Calculated properties

compound; case; method; remark; ΔG° at 25 °C [kJ mol⁻¹]
aqueous conversion of [VO(C2HO4)(C2H2O4)(OH)(H2O)2]⁺ (distorted octahedral, singlet, ligand bound by 2 carboxyl O, protonated at carboxyl O ×3) to [VO(C2HO4)(C2H2O4)(OH)(H2O)]⁺ (octahedral, singlet, ligand bound by 3 carboxyl O, protonated at carboxyl O ×3); "balanced by liquid water; ligand, in any protonation state: oxalate"; r2SCAN-D4/SMD//B3LYP-D4 with no outer waters; not checked against measurements; 1.3
the aqueous conversion of [Zr(C2H3O2)(OH)2(H2O)5]⁺ (dodecahedral, singlet, ligand bound by 1 carboxyl O) to [Zr(C2H3O2)(OH)2(H2O)2]⁺ (octahedral, singlet, ligand bound by 2 carboxyl O); "balanced by liquid water; ligand, in any protonation state: acetate"; PBE0-D3(BJ)/SMD//B3LYP-D4 with no outer waters; not checked against measurements; -17.2
the aqueous conversion of [Zn(CH2N5)(OH)(H2O)3] (distorted trigonal bipyramidal, singlet, ligand bound by 1 ring N) to [Zn(CH3N5)(OH)2(H2O)] (tetrahedral, singlet, ligand bound by 1 ring N, protonated at ring N); "balanced by liquid water; ligand, in any protonation state: 5-aminotetrazolate"; LC-ωPBE-D3(BJ)/SMD//B3LYP-D4 with no outer waters; not checked against measurements; -0.9
aqueous conversion of [In(C6H18N4)(H2O)2]³⁺ (distorted octahedral, singlet, ligand bound by 4 amine N) to [In(C6H18N4)(H2O)3]³⁺ (capped trigonal prismatic, singlet, ligand bound by 4 amine N); "balanced by liquid water; ligand, in any protonation state: triethylenetetramine"; LC-ωPBE-D3(BJ)/SMD//B3LYP-D4 with no outer waters; not checked against measurements; 17.0
aqueous conversion of [Zr(C6H4NO2)(OH)3(H2O)] (distorted octahedral, singlet, ligand bound by 1 carboxyl O and 1 ring N) to [Zr(C6H4NO2)(OH)3] (trigonal bipyramidal, singlet, ligand bound by 1 carboxyl O and 1 ring N); "balanced by liquid water; ligand, in any protonation state: picolinate"; PBE0-D3(BJ)/SMD//B3LYP-D4 with no outer waters; not checked against measurements; 14.7
aqueous conversion of [Ce(H3SiO4)2(H2O)6]²⁺ (dodecahedral, singlet, ligand bound by 2 O, protonated at O ×6) to [Ce(H3SiO4)2(H2O)5]²⁺ (dodecahedral, singlet, ligand bound by 2 O and 1 OH, protonated at O ×5 and coordinated O); "balanced by liquid water; ligand, in any protonation state: silicate"; ωB97M-V/SMD//B3LYP-D4 with no outer waters; not checked against measurements; 9.7
aqueous conversion of [Ru(C3H2O4)(OH)(H2O)4]⁻ (octahedral, singlet, ligand bound by 1 carboxyl O) to [Ru(C3H2O4)(OH)(H2O)3]⁻ (octahedral, singlet, ligand bound by 2 carboxyl O); "balanced by liquid water; ligand, in any protonation state: malonate"; ωB97M-V/SMD//B3LYP-D4 with no outer waters; not checked against measurements; -18.3
aqueous conversion of [NiCl4(H2O)2]⁻ (octahedral, doublet) to [NiCl4]⁻ (tetrahedral, quartet); balancing H2O in the liquid state; PBE0-D3(BJ)/SMD//B3LYP-D4 with no outer waters; not checked against measurements; -31.6